Simulation summary

CO$_2$ adsorbed on the CO-precovered Al-terminated RuAl(100) surface (11.2 CO/nm²) (A = 1.07 nm²) was studied in r²SCAN+rVV10//rev-vdW-DF2 (remark: the same calculation in rev-vdW-DF2 missed its lab check on clean surfaces; an adsorbed state may be short-lived; it binds differently on the clean surface), where its ΔΔE_ads vs. clean surface (positive = weaker binding) equals 1.64 eV.

Within r²SCAN ΔSCF on HSE06 geometries, an Al atom (bonded to 4 O at 1.75 to 1.94 Å and 1 Al at 2.67 Å; 2.7 Å from the defect's centre; 5.3 Å into the amorphous Al2O3 from the interface) at an O vacancy (charge -2; 5.2 Å into the amorphous Al2O3 from the interface) in a stack of all-amorphous Al$_2$O$_3$-on-SiO$_2$ stack (remark: atoms' shifts narrowly missed their lab check; one small model of the interface; the frozen core made Al's shifts 12% off in test molecules) is found to have an E$_B$(Al 2p, with defect) − E$_B$(Al 2p, same atom without defect) of -2.16 eV.

Within LAK with a full core hole on r²SCAN geometries, an O atom (neighbours Ga at 1.83 Å (which has 5 O), Zn at 1.92 Å (4 O), Zn at 1.93 Å (3 O); 2.93 Å from the defect) at an O vacancy (charge 0; the missing O was bonded to 1 Ga and 3 Zn; nearest metals Zn at 1.4 Å, Zn at 1.8 Å, Zn at 1.8 Å, Ga at 3.2 Å and Zn at 3.2 Å) in amorphous gallium-zinc oxide (1:2 Ga:Zn) (remark: such values missed their lab check; a learned potential made the glass; includes a lasting rearrangement of the glass) is found to have an O K-edge XAS onset shift vs. the same atom in the defect-free structure of 0.41 eV and a defect-induced shift of the same atom's O K-edge absorption centroid of 0.03 eV.

Within HSE06//r²SCAN+rVV10, the reaction HF(g) → HF(surface, split or whole) on initially bare α-Al2O3(1-102), after adsorbing 4.1 HF per nm² (1.22 nm² cell) (remark: not checked against measurements) is found to have a ΔE$_r$ averaged over coverage from 0 to this value of -2.03 eV and an incremental reaction energy, averaged from 1.6 per nm² up to this coverage of -2.03 eV.